Simulation summary

wurtzite GaN (P63mc)
functional: GGA-PBEsol
frequency of the lowest Γ-point optical mode (negative values denote imaginary frequencies): 133.8 cm⁻¹

cubic Ti2MnOs (Fm-3m, no. 225), at 4.5 GPa
functional: SCAN
atomic volume: 13.5 Å³ per atom

Ba2Zr6BCl17 (I4/m), +1.2% biaxial strain in the (110) plane
functional: GGA-PBEsol
E_strain: 0.659 meV atom⁻¹
average in-plane stress (tensile positive): 0.603 GPa

cooperite (platinum(II) sulfide), under biaxial strain of +0.75% in the (001) plane
functional: GW (G0W0 from PBE)
calculated minimum direct band gap: 1.412 eV
experimental value: unstrained PtS (P42/mmc): band gap = 0.64 eV (thermal gap)